Simulation summary

formula & system & method & remark & result \\
\hline
MoTe$_2$ (2H polytype, P63/mmc) containing 4.1×10²⁰ Br atoms per cm³ on 1.56% of its Te lattice sites & bulk layered material, dopants in the neutral charge state, periodically repeated, pristine-host r2SCAN+rVV10 cell, 3m point symmetry at the dopant site, without SOC & TASK on r2SCAN+rVV10 geometries & the same calculation in HSE06 missed its lab check; another form is close in energy, and other methods may prefer it; the sampled k-points may miss some valleys & rise of the absorption edge (undoped host with as many electrons in jellium) 0.055 eV; optical effective mass (undoped host with as many electrons in jellium) 0.708 m_e; unscreened plasma energy (undoped host with as many electrons in jellium) 0.889 eV \\
Sb-site-doped GaSb (F-43m) with 2.7×10²⁰ Se atoms per cm³ (1.56% of that sublattice) & ordered neutral dopants, r2SCAN+rVV10 lattice parameters of the pristine host, spin-orbit coupling neglected & TASK on r2SCAN geometries & the same calculation in HSE06 missed its lab check & rise of the absorption edge (undoped host with as many electrons in rigid bands) 0.464 eV; optical effective mass (undoped host with as many electrons in rigid bands) 0.160 m_e; unscreened plasma energy (undoped host with as many electrons in rigid bands) 1.54 eV \\
γ-polytype InSe (R3m) where Si occupies 2% of the In sites, dopant density 3.4 × 10²⁰ cm⁻³ & bulk layered, fixed cell of the undoped crystal (r2SCAN+rVV10), periodic neutral dopants, lower-half site (along z) with 3 Se and 1 In nearest neighbors, 3m site, SOC excluded & LAK on r2SCAN+rVV10 geometries & the same calculation in HSE06 missed its lab check; another form is close in energy, and other methods may prefer it & rise of the absorption edge (undoped host with as many electrons in rigid bands) 0.696 eV; optical effective mass (undoped host with as many electrons in rigid bands) 0.321 m_e; unscreened plasma energy (undoped host with as many electrons in rigid bands) 1.21 eV \\
R3m InGaZnO$_4$ with Ta substituted for 6.25% of the Zn atoms (7.7×10²⁰ cm⁻³) & ordered uncharged dopants of point symmetry m, crystal with separate gallium and zinc layers, r2SCAN-optimized lattice of the undoped material, spin-orbit effects ignored & TASK on r2SCAN geometries & the same calculation in HSE06 missed its lab check & rise of the absorption edge (undoped host with as many electrons in rigid bands) 1.667 eV; optical effective mass (undoped host with as many electrons in rigid bands) 0.609 m_e; unscreened plasma energy (undoped host with as many electrons in rigid bands) 2.28 eV \\
Ge (Fd-3m) with Zn on 0.781% of the Ge sites (3.4×10²⁰ cm⁻³) & periodic array of neutral dopants, at the undoped r2SCAN lattice, no spin-orbit coupling, conduction band edge taken at L & TASK on r2SCAN geometries & the same calculation in HSE06 missed its lab check & rise of the absorption edge (undoped host with as many holes in rigid bands) 0.671 eV; optical effective mass (undoped host with as many holes in rigid bands) 0.267 m_e; unscreened plasma energy (undoped host with as many holes in rigid bands) 1.88 eV \\
GaSb (F-43m) with Mg on 1.56% of the Ga sites (2.7×10²⁰ cm⁻³) & periodic array of neutral dopants, at the undoped r2SCAN+rVV10 lattice, no spin-orbit coupling & TASK on r2SCAN geometries & the same calculation in HSE06 missed its lab check & rise of the absorption edge 0.313 eV; optical effective mass of the holes 0.302 m_e; unscreened plasma energy 1.12 eV \\
Se-site-doped ZnSe (F-43m) with 6.9×10²⁰ Cl atoms per cm³ (3.12% of that sublattice) & neutral dopants on a regular lattice, r2SCAN cell of the dopant-free crystal, SOC off & LAK on r2SCAN geometries & the same calculation in HSE06 missed its lab check; the sampled k-points may miss some valleys & rise of the absorption edge (undoped host with as many electrons in jellium) 1.192 eV; optical effective mass (undoped host with as many electrons in jellium) 0.400 m_e; unscreened plasma energy (undoped host with as many electrons in jellium) 1.54 eV \\
GaSb (F-43m) with Ge on 6.25% of the Ga sites (1.1×10²¹ cm⁻³) & periodic array of neutral dopants, at the undoped r2SCAN+rVV10 lattice, no spin-orbit coupling & HSE06 on r2SCAN geometries & this method missed its lab check & rise of the absorption edge (undoped host with as many electrons in rigid bands) 0.681 eV; optical effective mass (undoped host with as many electrons in rigid bands) 0.203 m_e; unscreened plasma energy (undoped host with as many electrons in rigid bands) 2.73 eV \\
P63mc phase of InN incorporating 2.0×10²¹ O atoms per cm³ in place of 6.25% of its N atoms & neutral dopants on a regular lattice, r2SCAN cell of the dopant-free crystal, SOC off & LAK on r2SCAN geometries & the same calculation in HSE06 missed its lab check & rise of the absorption edge (undoped host with as many electrons in rigid bands) 2.276 eV; optical effective mass (undoped host with as many electrons in rigid bands) 0.556 m_e; unscreened plasma energy (undoped host with as many electrons in rigid bands) 2.23 eV \\
Br-doped wurtzite CdSe (P6₃mc) with Br on 1.39% of the Se sites (2.4×10²⁰ cm⁻³) & ordered neutral dopants, r2SCAN+rVV10 lattice parameters of the pristine host, spin-orbit coupling neglected & TASK on r2SCAN geometries & the same calculation in HSE06 missed its lab check & rise of the absorption edge (undoped host with as many electrons in rigid bands) 0.776 eV; optical effective mass (undoped host with as many electrons in rigid bands) 0.275 m_e; unscreened plasma energy (undoped host with as many electrons in rigid bands) 1.11 eV \\
MgZnO$_2$ (Pmc2₁) with In replacing 3.12% of the Mg atoms, a dopant density of 6.6×10²⁰ cm⁻³ & ordered-alloy model without spin-orbit coupling, periodic arrangement of neutral dopant atoms, undoped bulk r2SCAN cell dimensions & DFT (r2SCAN) & the same calculation in HSE06 missed its lab check & rise of the absorption edge (undoped host with as many electrons in rigid bands) 0.760 eV; optical effective mass (undoped host with as many electrons in rigid bands) 0.439 m_e; unscreened plasma energy (undoped host with as many electrons in rigid bands) 1.44 eV \\
ZnTe (F-43m) with I on 6.25% of the Te sites (1.1×10²¹ cm⁻³) & periodic array of neutral dopants, at the undoped r2SCAN+rVV10 lattice, no spin-orbit coupling & TASK on r2SCAN geometries & the same calculation in HSE06 missed its lab check & rise of the absorption edge (undoped host with as many electrons in rigid bands) 0.683 eV; optical effective mass (undoped host with as many electrons in rigid bands) 0.304 m_e; unscreened plasma energy (undoped host with as many electrons in rigid bands) 2.25 eV \\
Mg-doped GaAlAs$_2$ (P-4m2, 3.12% of Ga sites substituted, 3.4×10²⁰ cm⁻³) & ordered-alloy model without spin-orbit coupling, periodic arrangement of neutral dopant atoms, undoped bulk r2SCAN cell dimensions & DFT (r2SCAN) & the same calculation in HSE06 missed its lab check & rise of the absorption edge 0.168 eV; optical effective mass of the holes 0.495 m_e; unscreened plasma energy 0.976 eV \\
Zn$_2$SnO$_4$ (P$_{4122}$) doped with 1.5×10^21 cm^-3 Ti on Zn sites (6.25% substitution) & dopants: neutral and periodic, site neighbors: 6 O, lattice: undoped r2SCAN, site symmetry: 2, SOC: off & DFT (r2SCAN) & the same calculation in HSE06 missed its lab check & rise of the absorption edge (undoped host with as many electrons in rigid bands) 1.375 eV; optical effective mass (undoped host with as many electrons in rigid bands) 0.471 m_e; unscreened plasma energy (undoped host with as many electrons in rigid bands) 2.13 eV \\
In-site-doped InSb (F-43m) with 9.0×10²⁰ Sn atoms per cm³ (6.25% of that sublattice) & ordered neutral dopants, r2SCAN+rVV10 lattice parameters of the pristine host, spin-orbit coupling neglected & LAK on r2SCAN geometries & the same calculation in HSE06 missed its lab check & rise of the absorption edge (undoped host with as many electrons in rigid bands) 1.071 eV; optical effective mass (undoped host with as many electrons in rigid bands) 0.210 m_e; unscreened plasma energy (undoped host with as many electrons in rigid bands) 2.43 eV \\
heavily tin-doped InAs (F-43m, 1.1×10²¹ dopant atoms/cm³ on 6.25% of the arsenic sites) & ordered neutral dopants, r2SCAN+rVV10 lattice parameters of the pristine host, spin-orbit coupling neglected & LAK on r2SCAN geometries & the same calculation in HSE06 missed its lab check; the band is ill-defined at some k-points & rise of the absorption edge 0.343 eV \\
heavily cadmium-doped GaAlAs$_2$ (P-4m2) with 12.5% aluminum-site substitution (1.4×10²¹ cm⁻³) & ordered-alloy model without spin-orbit coupling, periodic arrangement of neutral dopant atoms, undoped bulk r2SCAN cell dimensions & LAK on r2SCAN geometries & the same calculation in HSE06 missed its lab check & rise of the absorption edge (undoped host with as many holes in rigid bands) 0.330 eV; optical effective mass (undoped host with as many holes in rigid bands) 0.526 m_e; unscreened plasma energy (undoped host with as many holes in rigid bands) 1.89 eV \\
phosphorus-doped SnO$_2$ (P42/mnm) with [P_Sn] = 5.7×10²⁰ cm⁻³ (2.08% of that sublattice) & neutral dopants on a regular lattice, r2SCAN cell of the dopant-free crystal, SOC off & LAK on r2SCAN geometries & the same calculation in HSE06 missed its lab check & rise of the absorption edge (undoped host with as many electrons in rigid bands) 0.990 eV; optical effective mass (undoped host with as many electrons in rigid bands) 0.350 m_e; unscreened plasma energy (undoped host with as many electrons in rigid bands) 1.50 eV \\
In$_2$O$_3$:Sb (Ia-3, [Sb] = 4.8×10²⁰ cm⁻³, 1.56% of In sites) & dopants: neutral and periodic, site neighbors: 6 O, lattice: undoped r2SCAN, SOC: off & LAK on r2SCAN geometries & the same calculation in HSE06 missed its lab check & rise of the absorption edge (undoped host with as many electrons in rigid bands) 1.184 eV; optical effective mass (undoped host with as many electrons in rigid bands) 0.392 m_e; unscreened plasma energy (undoped host with as many electrons in rigid bands) 1.83 eV \\
Sb-site-doped InSb (F-43m) with 4.5×10²⁰ Se atoms per cm³ (3.12% of that sublattice) & ordered neutral dopants, r2SCAN+rVV10 lattice parameters of the pristine host, spin-orbit coupling neglected & DFT (r2SCAN) & the same calculation in HSE06 missed its lab check; the sampled k-points may miss some valleys & rise of the absorption edge (undoped host with as many electrons in jellium) 1.009 eV; optical effective mass (undoped host with as many electrons in jellium) 0.180 m_e; unscreened plasma energy (undoped host with as many electrons in jellium) 1.86 eV \\
GaSb (F-43m) with Zn on 3.12% of the Ga sites (5.5×10²⁰ cm⁻³) & periodic array of neutral dopants, at the undoped r2SCAN+rVV10 lattice, no spin-orbit coupling & TASK on r2SCAN geometries & the same calculation in HSE06 missed its lab check & rise of the absorption edge 0.502 eV; optical effective mass of the holes 0.308 m_e; unscreened plasma energy 1.57 eV \\
beryllium-doped germanium (Fd-3m) with a substitutional dopant concentration of 6.8×10²⁰ cm⁻³ (1.56 at.%) & periodic dopants in the neutral charge state, undoped r2SCAN lattice vectors, spin-orbit effects omitted, bottom of the conduction band taken at L & TASK on r2SCAN geometries & the same calculation in HSE06 missed its lab check & rise of the absorption edge (undoped host with as many holes in rigid bands) 0.974 eV; optical effective mass (undoped host with as many holes in rigid bands) 0.297 m_e; unscreened plasma energy (undoped host with as many holes in rigid bands) 2.52 eV \\
γ-polytype InSe (R3m) where Cd occupies 3.12% of the In sites, dopant density 5.3 × 10²⁰ cm⁻³ & bulk layered, fixed cell of the undoped crystal (r2SCAN+rVV10), periodic neutral dopants, lower-half site (along z) with 3 Se and 1 In nearest neighbors, 3m site, SOC excluded & HSE06 on r2SCAN+rVV10 geometries & this method missed its lab check; another form is close in energy, and other methods may prefer it & rise of the absorption edge 0.543 eV; optical effective mass of the holes 0.524 m_e; unscreened plasma energy 1.18 eV \\
arsenic-doped SnO$_2$ (P42/mnm) with [As_Sn] = 5.7×10²⁰ cm⁻³ (2.08% of that sublattice) & neutral dopants on a regular lattice, r2SCAN cell of the dopant-free crystal, SOC off & DFT (r2SCAN) & the same calculation in HSE06 missed its lab check & rise of the absorption edge (undoped host with as many electrons in rigid bands) 1.027 eV; optical effective mass (undoped host with as many electrons in rigid bands) 0.344 m_e; unscreened plasma energy (undoped host with as many electrons in rigid bands) 1.52 eV \\